DFT results

compound, case, method, remark, result
the reaction Ni(Me-amd)* + H* → Ni* + HMe-amd* on Ni-terminated δ-Ni2Si(100) (axes b < a < c), "HMe-amd: N,N'-dimethylacetamidine, Me-amd: N,N'-dimethylacetamidinate", r²SCAN+rVV10//rev-vdW-DF2, "the same calculation in rev-vdW-DF2 missed its lab check; the saddle is only one stage's, and another may be higher; DFT didn't follow the whole path", activation barrier from the separately adsorbed reactants 0.89 eV
surface step Rh(CH3)Cl2* + H* → RhCl2* + CH4* on the Al/Rh-terminated (110) face of RhAl, -, optB88-vdW//rev-vdW-DF2, the same calculation in rev-vdW-DF2 missed its lab check, activation barrier from the separately adsorbed reactants 0.73 eV
elementary step N(CH3)2* + O* → CH3NCH2* + OH* on W(110), -, rev-vdW-DF2, this method missed its lab check, activation barrier from the separately adsorbed reactants 1.31 eV
the reaction N2H4* + O* → NH2NH* + OH* on Ru(0001) precovered with 11.8 O per nm², 1.02 nm² cell, rev-vdW-DF2, "this method missed its lab check on clean surfaces' barriers; the barrier may be too low, as DFT didn't follow the whole path", "activation barrier from the separately adsorbed reactants 0.87 eV; reverse activation barrier from the separately adsorbed products 1.18 eV; energy of the transition state less that on the clean surface, both relative to the gas 1.78 eV"
elementary step CH2NCH2* + O* → CH2NCH* + OH* on Cu(111), -, optB88-vdW//rev-vdW-DF2, the same calculation in rev-vdW-DF2 missed its lab check, activation barrier from the separately adsorbed reactants 1.05 eV
reaction of adsorbed cyclo[C(CH2CH2)CHCHCHCH] with adsorbed O to adsorbed cyclo[C(CHCH2)CHCHCHCH] and OH on Mo(110), -, RPBE//rev-vdW-DF2, -, activation barrier from the separately adsorbed reactants 1.27 eV
elementary step MoOCl4* + SiCl3* → MoOCl3* + SiCl4* on Si-terminated tetragonal MoSi2(112), -, r²SCAN+rVV10//rev-vdW-DF2, "the same calculation in rev-vdW-DF2 missed its lab check; the surface itself rearranges; a lower path, on which other bonds change too, may exist; a much lower path may exist; further bonds break past the saddle", activation barrier from the separately adsorbed reactants 2.35 eV
reaction Ni(dmap)* + O* → Ni(CH3N(CH3)CH2C(CH3)O)* + OH* on Ni(111), dmap: 1-dimethylamino-2-propoxide, optB88-vdW//rev-vdW-DF2, the same calculation in rev-vdW-DF2 missed its lab check, activation barrier from the separately adsorbed reactants 1.20 eV